Computed values

| Compound | Space group | System | Method | Remark | Result | observed |
|---|---|---|---|---|---|---|
| Ir₂CsO₆ | #227 | - | r2SCAN meta-GGA | the magnetic order is undecided | magnetic moment 0.00 μB/atom | - |
| ZnMgAs₂ | #29 | - | HSE06 with spin-orbit coupling | - | excess of the least direct gap over the band gap by HSE06 with spin-orbit coupling 0.00 eV; narrowing of HSE06's band gap by spin-orbit coupling 0.01 eV | - |
| Zn2Be3Te5 | C2 | - | r2SCAN meta-GGA | - | bulk modulus 55 GPa | - |
| Cs₂Ca₂S₃O₁₂ | #198 | - | HSE06 hybrid DFT | - | computed band gap 7.60 eV | - |
| WSi | #123 | - | r2SCAN meta-GGA | - | magnetic moment 0.00 μB/atom | - |
| TiPt5Hg2 | I4/mmm | - | r2SCAN meta-GGA | - | density 17.97 g/cm³; energy above competing phases 83 meV/atom; cohesive energy 4.70 eV/atom; states at Fermi level 0.68 per eV per atom | - |
| IrMg₂O₄ | #74 | - | r2SCAN meta-GGA | - | density 6.56 g/cm³; energy above competing phases 77 meV/atom; cohesive energy 5.16 eV/atom | - |
| PbSr₇O₈ | #225 | - | HSE06 hybrid DFT | - | computed band gap with spin-orbit coupling 3.63 eV | - |
| Mg2B2O5 | P21/c | - | HSE06 hybrid DFT | - | computed least direct gap 7.24 eV | - |
| WTi₄C₅ | #87 | - | r2SCAN meta-GGA | - | magnetic moment 0.00 μB/atom | - |
| Be₄KP₃ | #123 | - | r2SCAN meta-GGA | - | density 2.22 g/cm³; energy above competing phases -45 meV/atom; cohesive energy 3.76 eV/atom | - |
| Nb15MoCo16Sn16 | I-43m | - | r2SCAN meta-GGA | - | density 8.65 g/cm³; energy above competing phases 17 meV/atom; cohesive energy 5.02 eV/atom; states at Fermi level 0.26 per eV per atom | - |
| InP₃N₆ (1 1 0) surface | #122 | - | r2SCAN meta-GGA | - | ionization potential 6.46 eV | - |
| NaCl-type LaP | - | - | HSE06 hybrid DFT | - | formation energy -1.79 eV/atom | formation enthalpy = -72.2 kcal/mol, or -1.57 eV/atom (NaCl type) |
| V₃Mg₃O₈ | #166 | - | r2SCAN meta-GGA | - | magnetic moment 0.00 μB/atom | - |
| BeTa₃B₅ | #155 | - | r2SCAN meta-GGA | - | bulk modulus 297 GPa | - |
| rutile HfO₂ | #136 | - | r2SCAN meta-GGA | - | density 9.29 g/cm³; energy above competing phases 44 meV/atom; cohesive energy 7.81 eV/atom | HfO2 (monoclinic, P21/c): cohesive energy = 7.6959 eV per atom (0 K); HfO2 (tetragonal, P42/nmc): density = 10 g/cm³ (high-temperature form) |
| SnIn₂ZnSb₄ | #121 | - | HSE06 hybrid DFT | - | computed band gap 0.41 eV | - |
| VCo₂Ge | #225 | - | r2SCAN meta-GGA | - | density 8.55 g/cm³; energy above competing phases 37 meV/atom; cohesive energy 4.74 eV/atom; states at Fermi level 0.73 per eV per atom | - |
| Hf₄Lu₂BaS₁₂ | #147 | - | r²SCAN+rVV10 | - | density 5.44 g/cm³; energy above competing phases 26 meV/atom; cohesive energy 5.97 eV/atom | - |
| Al₂Li₂GeTe₆ | #122 | - | a fit to the RPA's screening (on r²SCAN's bands) | - | inverse range of the screening 1.12 Å⁻¹ | - |
| Al₃CuPN₅ (1 0 3̄) surface | #4 | - | r²SCAN+rVV10 | - | surface energy 2.19 J/m2 | - |
| BeCo | #221 | - | r2SCAN meta-GGA | - | shear modulus 119 GPa; Young's modulus 299 GPa | - |
| Mn₈Ca₆Na₂H₃Si₁₅BO₄₅ | #1 | neutral V(Si), Si-rich regime | r²SCAN+U | - | formation energy 4.65 eV | - |
| Cd₂RaAs₂ | #164 | - | HSE06 hybrid DFT | - | computed least direct gap 0.71 eV | - |
| GaV₈Si₇As₈ | #115 | - | r2SCAN meta-GGA | - | formation energy -0.44 eV/atom | - |
| DySbO₃ | #62 | - | derived from HSE06, and from the study of self-trapping (r²SCAN, with the carrier's self-interaction removed), with any spin-orbit correction | 4f levels left out | computed band gap, with any spin-orbit shift, less the depth of the self-trapped hole's level 2.39 eV | - |
| Ta₂S | #130 | - | r²SCAN+rVV10 | - | density 12.01 g/cm³; energy above competing phases 78 meV/atom; cohesive energy 7.25 eV/atom; states at Fermi level 0.64 per eV per atom | - |
| AlRh₂Li (3 3 1) surface | #225 | - | r2SCAN meta-GGA | - | work function 4.12 eV | - |
| Ni₇B₃ | #186 | - | r2SCAN meta-GGA | - | formation energy -0.26 eV/atom | - |
| Nb₆Li₅KO₁₂ | #164 | - | r2SCAN meta-GGA | - | density 5.68 g/cm³; energy above competing phases 9 meV/atom; cohesive energy 5.95 eV/atom | - |
| CrPdO₂ | #166 | - | r2SCAN meta-GGA | - | volume 11.2 Å³/atom | - |